Calculated properties

[PW6B95-D3(BJ)//ωB97X-D3(BJ)] product complex of the gas-phase reaction Al(CH3CH(CH3)O)(CH3)2 + SiF(OSiH3)3 → Al(CH3)2F + Si(OSiH3)3(OCH(CH3)2), singlet; second reactant: a molecular model of a fluoride; surface modeled: silica (remark: not checked against measurements): enthalpy relative to the separated reactants at 298 K = -136.2 kJ/mol
[r²SCAN+rVV10] glassy SiO_x at x = 1.75 (Si₄₀O₇₀ structural model), reaction Si-O + NH3 → Si-NH2 + H-O of one molecule with one Si-O bond, at one 1.61 Å bond picked as typical, with the attacked Si bonded to 4 O, and the leaving O to 2 Si at an angle of 142° to the bond, at the transition state (remark: the glass is a bond-switching model): leaving-group distance d(Si–O_lg) at the attacked Si = 2.27 angstrom, internuclear distance r between the attacked silicon and the nitrogen of the attacking molecule = 1.78 angstrom, r(N_mol···H_transferred) = 1.47 angstrom, r(leaving O···transferred H) = 1.06 angstrom
[harmonic transition-state theory on rev-vdW-DF2] surface reaction SiI₂OCH(CH₃)₂(ad) → CH₃CH(CH₃)O(ad) + SiI₂(ad) on Si-terminated TiSi₂(021) (C49 phase, axis order a < c < b) (remark: this method missed its lab check on barriers): base-10 logarithm of the forward reaction rate constant in s⁻¹ at 200 °C = 9.9, base-10 logarithm of the forward reaction rate constant in s⁻¹ at 300 °C = 10.3, base-10 logarithm of the forward reaction rate constant in s⁻¹ at 400 °C = 10.7
[transition-state theory with Eckart tunneling on ωB97M-V//ωB97X-D3(BJ)] gas-phase ligand exchange between Co(CH₂CHCH₂)(CO)₃ and SiH₂Cl₂ to form CoH(CO)₃ and SiHCl₂CH₂CHCH₂ (remark: not checked against measurements; part of the path wasn't followed, so the barrier may be higher): base-10 logarithm of the high-pressure-limit probability of reaction per collision at 100 °C = -19.5, base-10 logarithm of the high-pressure-limit probability of reaction per collision at 200 °C = -16.6, base-10 logarithm of the high-pressure-limit probability of reaction per collision at 300 °C = -14.7, base-10 logarithm of the high-pressure-limit probability of reaction per collision at 400 °C = -13.3
[RPBE ΔSCF on r²SCAN+rVV10 geometries] uncovered (111) face of copper, Cl atom (in Cl2OP; bonded to P) of reacted POCl3 (split into Cl2OP (on Cu) and Cl (on Cu)), coverage 1.14 per nm² (remark: not checked against measurements; other products may be lower): Cl 2p3/2 core-level shift (CLS) from Cl bound to P in gas-phase POCl₃ after conversion to the vacuum scale by adding the adsorbate-free surface's work function = -3.45 eV
[LAK] Ag5Pb2O6 (P-31m), r2SCAN structure: a-axis ρ₀λ figure of merit in the constant-mean-free-path approximation = 41.9 ×10⁻¹⁶ Ω m², resistivity–mean free path product for transport along c, constant-λ approximation = 80.4 ×10⁻¹⁶ Ω m², resistivity times electron mean free path (same λ for all states, from the directional mean of the conductivity) = 49.9 ×10⁻¹⁶ Ω m²
[r²SCAN+rVV10] surface-hydroxylated α-Al₂O₃(0001) with bridge-bonded OH at an areal density of 15.3 nm⁻², gain peak (mostly the O-H stretch of weakly hydrogen-bonded OH bonded to two Al) in the infrared difference spectrum (after less before, reacting groups only, field normal to the surface, 20 cm-1 line width) of the step O-H* + O-HfCl3* → (O)2HfCl2* + HCl (earlier: HfCl4 binds at O-H and loses Cl as HCl), 1.4 nm² cell (remark: such values missed their lab check in r2SCAN+rVV10; the product may have lower forms): wave number (harmonic) = 3607 cm⁻¹
[r²SCAN+rVV10] Si(111):H (1 H per top Si), etch step (*Si)GeH3 + HF(g) + H2O(g) → *SiH + GeH3F(g) + H2O(g) (HF breaking the last Ge-Si back bond, with H2O as the proton's relay), 1.15 nm² cell (remark: the saddle covers only part of the step): Δμ⊥ per cell (initial surface → TS, outward positive) = 0.23 e Å, Hirshfeld charge on the reacting Si atom at the transition state = -0.09 e, Hirshfeld charge on the reacting Ge atom at the transition state = 0.33 e, Hirshfeld charge on the reacting F atom at the transition state = -0.18 e, Hirshfeld charge on the reacting O atom at the transition state = -0.11 e
[RPBE//rev-vdW-DF2] reaction RuCp2* → Ru(Cp)* + (Cp)* on Ru(0001) precovered with 1.3 (Cp) per nm², 1.59 nm² cell (remark: DFT didn't follow the whole path; the reactant is unbound in this method, so this means little): forward barrier Ea,fwd, referenced to the adsorbed reactant = 2.15 eV
[r²SCAN on r²SCAN+rVV10 geometries] freestanding (111)-oriented monoclinic Hf₀.₅Zr₀.₅O₂ (P21/c) thin film with a thickness of 5 cation layers, Hf and Zr in alternate planes, with 2 × (O replaced by 2 F) on each face per 49 Å² cell (remark: not checked against measurements): surface formation energy (mean of both faces, relative to the crystal and free HF and H2O at 0 K) = -0.01 J m-2, E_form referenced to monoclinic P21/c bulk and free molecular HF and H₂O at 0 K = -4.4 meV per cation, ΔE per O → 2 F exchange vs. the bare slab (HF in, H₂O out, negative if favorable) = -2.178 eV, abs. face-to-face vacuum-level offset = 0.06 eV
[transition-state theory on r²SCAN+rVV10] bare Co(0001), reaction [C2H5O]* + Hf(NMe2)4 → NMe2* + [C2H5O]Hf(NMe2)3 (Hf(NMe2)4 = tetrakis(dimethylamido)hafnium) at a full inhibitor layer of ethanol (bound by EtOH → C2H5O* + ½ H2; 5.4 per nm²), less one molecule per cell,, 1.47 nm² cell, gas at 10 Pa (remark: not checked against measurements; an unconfirmed saddle; the reference layer relaxed to a lower form; with estimated vibrations): log10 of the net rate per site in s⁻¹ at 150 °C, ignoring competing reactions = -14.8, log10 of the net rate per site in s⁻¹ at 250 °C, ignoring competing reactions = -13.0, log10 of the net rate per site in s⁻¹ at 350 °C, ignoring competing reactions = -11.8
[optB86b-vdW] an antiparallel bilayer of WS2 in AbA BaB stacking, sites lettered from the bottom, anions in capitals (remark: not checked against measurements; sensitive to the choice of valence shells): vdW gap d_vdW (atomic plane to atomic plane) = 3.076 angstrom